First-principles data

AlBi3S6 in P2_1/m by r2SCAN+rVV10 → mass per unit volume 5.54 g/cm³, energy relative to competing phases 66 meV/atom, atomisation energy per atom 3.57 eV/atom
N11Si6Sm3(111) slab in P4bm by r2SCAN meta-GGA → γ_surf 1.91 J/m^2